DFT results

reactant adduct in the vapor-phase protolysis step In(CH<sub>3</sub>)<sub>2</sub>(NH<sub>2</sub>) + NH<sub>3</sub> → In(CH<sub>3</sub>)(NH<sub>2</sub>)<sub>2</sub> + CH<sub>4</sub>, multiplicity = 1 by ωB97X-D3(BJ) => entropy at 298 K and 1 bar relative to the separated reactants -144.9 J/(mol K), total Hirshfeld charge on the first reactant's atoms -0.19 e